DFT results

When [Cd(H₂O₂)(OH)₂(H₂O)₂] in aqueous solution (distorted square pyramidal, singlet, ligand bound by 1 OH, protonated at O and coordinated O; ligand, in any protonation state: peroxide) is calculated with B3LYP-D4/C-PCM with no outer waters, the bond length from Cd to the ligand's OH is 2.686 Å, the shortest Cd–OH bond length is 2.101 Å, the length of the longest cadmium–hydroxide bond is 2.137 Å, the r_min(Cd–O_water) is 2.409 Å and the length of the longest cadmium–water bond is 2.437 Å.